Simulation summary

Mo5Ba6AsO24 (P-1, no. 2) by r²SCAN => net magnetization 0.0 μB/atom
Li4CuGa2AsS8 (P-42m) by r2SCAN+rVV10 => net magnetization 0.0 μB/atom
MoW2Ge (P4/nmm, no. 129) by r²SCAN => net magnetization 0.0 μB/atom
W4V2O17 (P1, no. 1) by r²SCAN => net magnetization 0.0 μB/atom
TiIr4Ga3 (Im-3m) by r²SCAN (remark: the magnetic order is undecided) => net magnetization 0.1 μB/atom
NiPdGe (P-62m) by r²SCAN => net magnetization 0.0 μB/atom
Li4HfTiO6 (C2) by r2SCAN+U => net magnetization 0.0 μB/atom
YZrCo2 (Amm2) by GGA-PBEsol => net magnetization 0.0 μB/atom